When holes in TmPO4 (space group I41/amd) is calculated with r2SCAN with spin–orbit coupling, the S at carrier concentration 1e+18 cm⁻³ and T = 600 K is 797 μV/K, the S at carrier concentration 1e+19 cm⁻³ and T = 600 K is 599 μV/K, the S at carrier concentration 1e+20 cm⁻³ and T = 600 K is 403 μV/K and the S at carrier concentration 1e+21 cm⁻³ and T = 600 K is 225 μV/K.

When Ir2Si (space group Pnma) is calculated with PBEsol with spin–orbit coupling, the superconducting transition temperature for μ* = 0.10 is 0.99 K and the superconducting transition temperature for μ* = 0.16 is 0.19 K.

When Ni4Ti3Sb4 (space group I-42m) is calculated with r2SCAN, the band center of the strongest IR absorption is 262 cm⁻¹, the band strength A of the most intense IR absorption is 1773 km/mol, the total infrared intensity is 3954 km/mol and the maximum polar LO phonon wavenumber is 296 cm⁻¹.

When LaAgNb2O7 (space group I-4m2) is calculated with r2SCAN (remark: signs depend on the cell's orientation), the piezo constant e15 is 0.62 C/m2 and the piezo constant e31 is 0.20 C/m2.

We ran r2SCAN on InMg2 (space group P-62m) and found that its ρa(300 K) is 16 uOhm cm and its ρ (I ∥ c) at 300 K is 9.8 uOhm cm.

When NiS2O6F2 (space group P-3) (at a temperature of 300 K) is calculated with r2SCAN+U+rVV10, the Λ_median of heat-carrying phonons is 15 nm, the v_median of heat-carrying phonons is 2.6 km/s and the median phonon scattering time for heat-carrying modes is 5.0 ps.

We ran r2SCAN+U on V2Ga4O9 (space group P-3c1) (at a temperature of 300 K) and found that its Λ_median of heat-carrying phonons is 22 nm, its v_median of heat-carrying phonons is 3.8 km/s and its median phonon scattering time for heat-carrying modes is 4.6 ps.

When Ga2MgS4 (space group R-3m) is calculated with r2SCAN+rVV10 (remark: without LO-TO splitting), the highest phonon wavenumber at q = 0 (without LO–TO splitting) is 470 cm⁻¹.

When Zr2N2S (space group P63/mmc) is calculated with r2SCAN, the single-axis rms displacement u_rms (Zr, 0 K) is 0.032 angstrom, the single-axis rms displacement u_rms (N, 0 K) is 0.051 angstrom and the single-axis rms displacement u_rms (S, 0 K) is 0.047 angstrom.

We ran r2SCAN+U and HSE06 on WTiCrO6 (space group P42nm) and found that its band center of the strongest IR absorption is 284 cm⁻¹, its band strength A of the most intense IR absorption is 2381 km/mol, its total infrared intensity is 15115 km/mol and its maximum polar LO phonon wavenumber is 801 cm⁻¹.

When the silicon 2p3/2 core state in Sr5Si3 (space group I4/mcm) is calculated with HSE06, the binding energy relative to the Fermi level is 97.85 eV.

When FeCu4La4BaO13 (space group P4/m) (at a temperature of 300 K) is calculated with r2SCAN+U (remark: metallic, and in good metals electrons carry most of the heat; the lattice part leaves out scattering by electrons, so may be too high), the a-axis κph within one 100 nm crystallite is 1.6 W/(m K), the lattice thermal conductivity κL of an individual 100 nm crystallite along the b axis is 1.6 W/(m K) and the lattice thermal conductivity along the c axis within a single 100 nm grain is 3.4 W/(m K).

When ThSrP2S8 (space group P42/mbc) (at a temperature of 600 K) is calculated with r2SCAN+rVV10, the Λ_median of heat-carrying phonons is 34 nm, the v_median of heat-carrying phonons is 2.0 km/s and the median phonon scattering time for heat-carrying modes is 16 ps.

When wurtzite-stannite SnHgAg2S4 is calculated with r2SCAN and r2SCAN+rVV10, the maximum polar LO phonon wavenumber is 360 cm⁻¹.

When tetragonal spinel NbZnLiO4 is calculated with r2SCAN, the ordinary refractive index is 2.038 and the refractive index for light polarized along the c axis is 2.083.

We ran r2SCAN on Fe3MnTe4 (space group Cm) (at a temperature of 300 K) and found that its a-axis κph within one 100 nm crystallite is 1.5 W/(m K), its lattice thermal conductivity κL of an individual 100 nm crystallite along the b axis is 1.5 W/(m K) and its lattice thermal conductivity along the c axis within a single 100 nm grain is 1.7 W/(m K).

When Ga3O7P (space group R3m) is calculated with r2SCAN, the highest longitudinal piezoelectric constant e is 1.06 C/m2, the effective d33 along the optimum direction is 6.1 pC/N, the max. shear d coefficient is 11.2 pC/N, the hydrostatic piezoelectric strain coefficient (magnitude) is 2.2 pC/N, the largest longitudinal piezoelectric voltage constant is 68.4 mV m/N and the maximum thickness-mode electromechanical coupling coefficient k_t² is 4.9 %.

When CrRh3 (space group Pm-3m) is calculated with r2SCAN, the absolute Raman efficiency of the dominant peak is 0 ×10⁻⁹ per cm per sr and the spectrally integrated Raman efficiency (all bands) is 0 ×10⁻⁹ per cm per sr.

We ran r2SCAN on SnIn4MnS8 (space group R3m) (at a temperature of 300 K) and found that its cutoff frequency for 50% of the phonon heat transport in 100 nm grains is 41 cm⁻¹ and its cutoff frequency for 90% of the phonon heat transport in 100 nm grains is 116 cm⁻¹.

We ran r2SCAN on Zn2SnSiAs4 (space group I-4) and found that its ⟨ε_static⟩ is 14.1, its average polar optical phonon energy ħω_po is 31 meV and its mean phonon energy is 23 meV.

We ran r2SCAN on AlInCu2S4 (space group I-42m) and found that its largest linear electro-optic coefficient is 0.71 pm/V, its maximum electro-optic figure of merit n³r is 12.8 pm/V and its largest electro-optic n³r normalised to the permittivity along the field is 1.32 pm/V.

We ran r2SCAN on antifluorite Li2Te (space group Fm-3m) and found that its single-axis rms displacement u_rms (Li, 298 K) is 0.147 angstrom and its single-axis rms displacement u_rms (Te, 298 K) is 0.111 angstrom.

When Zn2Rh4MgSi (space group P4/mmm) is calculated with r2SCAN, the superconducting transition temperature for μ* = 0.10 is 0.00 K and the superconducting transition temperature for μ* = 0.16 is 0.00 K.

We ran r2SCAN on HgHo2O4 (space group C2/m) and found that its rms vibrational amplitude of Ho in the a direction at 298 K is 0.070 angstrom, its rms displacement of Ho along the b axis at 298 K is 0.061 angstrom, its root mean square atomic displacement (Ho, ∥ c, 298 K) is 0.070 angstrom, its rms vibrational amplitude of Hg in the a direction at 298 K is 0.072 angstrom, its rms displacement of Hg along the b axis at 298 K is 0.101 angstrom and its root mean square atomic displacement (Hg, ∥ c, 298 K) is 0.071 angstrom.